Calculated properties

formula  symmetry  case  theory  result
HgCdTe₂  P3m1, no. 156  +1% uniaxial strain parallel to [112̄0]  PET-OMAD-S (machine-learned potential)  E_strained − E_unstrained 0.334 meV/atom; axial stress under uniaxial loading (tensile positive) 0.322 GPa
Ti₄HfN₅  I4/m, no. 87  -0.8% uniaxial strain parallel to [100]  PET-OMat-S (machine-learned potential)  E_strained − E_unstrained 0.852 meV/atom; axial stress under uniaxial loading (tensile positive) -3.397 GPa
GeBiSbTe₄  -  atomically thin sheet, both in-plane lattice constants changed by +2%  PBE  E_strained − E_unstrained 5.644 meV/atom; mean in-plane stress (σxx + σyy)/2 (negative in compression) 1.889 N/m
tetragonal bismuth oxide bromide  P4/nmm, no. 129  (001) in-plane biaxial strain of +2.4%, no out-of-plane cell relaxation  MACE-MPA-0+D3(BJ) (machine-learned potential)  E_strained − E_unstrained 13.59 meV/atom; mean in-plane stress (negative in compression) 4.170 GPa
Si6Ge5C  Cm  +5.4% shear strain between [001] and [010]  PBEsol  E_strained − E_unstrained 11.82 meV/atom; shearing stress 3.654 GPa
Hf₃Si₃N₈  R3, no. 146  +1.5% uniaxial strain parallel to [0001]  PET-MAD-S 1.6+D3(BJ) (machine-learned potential)  E_strained − E_unstrained 2.752 meV/atom; axial stress under uniaxial loading (tensile positive) 5.101 GPa
w-BN  P63mc  -3% biaxial strain in the (10-10) plane, other dimensions held  PBEsol  E_strained − E_unstrained 38.30 meV/atom; mean in-plane stress (negative in compression) -36.45 GPa
low-temperature argyrodite SnAg₈Se₆  -  ε_biax = +3% in the (001) plane  r²SCAN  E_strained − E_unstrained 5.678 meV/atom; mean in-plane stress (negative in compression) 1.340 GPa